Calculated properties

Crystal; Symmetry; Case; Theory; Volume [A^3/atom]
TaPd; P4/nmm; -1% axial strain in the [100] direction; EAM (force field); 17.1